Computed values

Task: estimate the rev-vdW-DF2 result for 2H-WTe2 in P63/mmc (+1.5% uniaxial strain along [11-20], other dimensions held) (remark: doubtful).
Answer: strong-absorption onset (α = 10 μm⁻¹) 1.358 eV

Task: estimate the DFT-r2SCAN result for Ru2FeAl in Fm-3m (-1.6% biaxial strain in the (110) plane) (remark: not the ground state).
Answer: density of states within about 0.2 eV of the Fermi energy 0.665 states/eV per atom, average v_F 3.585 10⁵ m/s, near-E_F spin polarization 62.89 %, max. atomic spin moment m_s 3.002 μB, local orbital moment on the most magnetic species 0.063 μB and strain-induced change in total energy 10.46 meV atom⁻¹